{"formula": "ordered W0.5Mo0.5O3", "sg": "Amm2", "case": "freestanding sheet, 1 layer thick", "xc": "LDA", "remark": "doubtful", "electron affinity [eV]": 8.30}
{"formula": "Ta2PdS6", "case": "sheet", "xc": "PBE", "density of states within about 0.4 eV of the Fermi level [states/eV per atom]": 0.142}
{"formula": "ordered CdSe0.8Te0.2", "sg": "I-4m2", "case": "bismuth substitutional on selenium (Bi_Se) (site 2 of 2), x_Bi = 25%", "xc": "PBE+D3(BJ)", "remark": "doubtful", "net spin moment of the cell [μB]": 0.341, "largest spin moment on one atom [μB]": 0.119}
{"formula": "SnSSe", "case": "freestanding sheet", "xc": "PBE", "hole mass (harmonic mean over directions) [m_e]": 0.368, "mean in-plane Young's modulus of the sheet [N/m]": 59.63}
{"formula": "PtPdSi2", "sg": "P2_1/m", "case": "neutral interstitial palladium (Pd_i), -3% biaxial epitaxial strain on (010) (ordered-phase indexing), 32-atom simulation cell, elemental phases as reference", "xc": "PBEsol", "formation energy [eV]": 1.87}
{"formula": "NaLaZrTiO6", "sg": "P2/m", "xc": "PBE", "mean distance from Ti to its 6 nearest neighbours [Å]": 1.985, "mean distance from Zr to its 6 nearest neighbours [Å]": 2.078}
{"formula": "Bi4Sb2Se9", "case": "freestanding sheet", "xc": "HSE06", "electron affinity [eV]": 4.78}
{"formula": "Al8Te2Se3S3", "sg": "Cm", "case": "freestanding sheet, thickness of 2 layers", "xc": "HSE06@PBE", "theoretical band gap [eV]": 2.00}
{"formula": "SiSeS", "sg": "Ima2", "xc": "LDA", "remark": "doubtful: it includes the strain energy of another functional's geometry", "energy of mixing from SiSe2 and SiS2 in the C2/c structure [meV/atom]": 4.780}
{"formula": "Sr4HfTiNb2O12", "sg": "I4/mmm", "xc": "PBEsol+U", "density of states within about 0.4 eV of the Fermi level [states/eV per atom]": 0.196}
{"formula": "potassium tetrafluoromanganate(II)", "sg": "I4/mmm", "case": "(001) facet, 19.7-Å-thick slab", "xc": "rSCAN", "ionization energy [eV]": 2.35}
{"formula": "(0001) alpha-quartz silicon dioxide surface", "case": "7.3-Å-thick slab", "expt.": "SiO2 (phase not stated): electron affinity 0.9 eV", "xc": "PBE", "electron affinity [eV]": 4.92}
{"formula": "NiFe", "sg": "P-6m2", "case": "(11-20) surface, 7.4 Å film", "xc": "PBEsol", "density of states within about 0.2 eV of the Fermi level [states/eV per atom]": 1.060, "largest spin moment on one atom [μB]": 2.906}
{"formula": "WSSe", "sg": "R3m", "case": "sheet, 4 layers", "xc": "PBE+D3(BJ)", "mean distance to the nearest neighbour [Å]": 2.453, "height between the outermost atoms [Å]": 21.87, "mean spacing of the layers [Å]": 6.203}
{"formula": "ordered CsCl0.75Br0.25", "sg": "Pmmm", "case": "iodine substitutional on bromine (I_Br), 1 out of 4", "xc": "MACE-MPA-0+D3(BJ) (machine-learned potential)", "substitution energy [eV]": 0.58}
{"formula": "ordered Mg0.5Zn0.5Se", "sg": "P3m1", "case": "indium substitutional on zinc (In_Zn), 1 out of 9", "xc": "r2SCAN+D3(BJ)-ATM", "remark": "doubtful: the moment doesn't fit the electron count, so bands are partly filled on this k-mesh", "theoretical widest gap near the Fermi level [eV]": 1.746, "theoretical gap between filled and empty levels [eV]": 0.000}